r2SCAN+rVV10 run on AlSb(110) clean surface, neutral Zn atom on Al's site, 1.61 nm² cell (remark: this method missed its lab check) finished: segregation energy from the sixth atomic layer to the top atomic layer (negative if favourable) = -0.39 eV, segregation energy from the sixth atomic layer to the second atomic layer (negative if favourable) = 0.03 eV, segregation energy from the sixth atomic layer to the third atomic layer (negative if favourable) = -0.03 eV, segregation energy from the sixth atomic layer to the fourth atomic layer (negative if favourable) = -0.01 eV